DFT results

r²SCAN+rVV10 gives Li-Si codoped zincblende GaN with 4.17% and 8.33% of the cations replaced, respectively (zero external stress, random alloy modelled by one Ga₄₂Si₄Li₂N₄₈ SQS) (remark: the same calculation in HSE06 missed its lab check) a calculated band gap (counting any defect levels) of 1.72 eV. HSE06 on r²SCAN+rVV10 geometries predicts that layered hexagonal phase of AlN containing gallium at 8.33% and lanthanum at 8.33% of the cation sites, constrained to stay flat (zero external stress, random alloy modelled by one Al₄₀Ga₄La₄N₄₈ SQS) (remark: this method missed its lab check) has a calculated band gap (counting any defect levels) of 3.48 eV.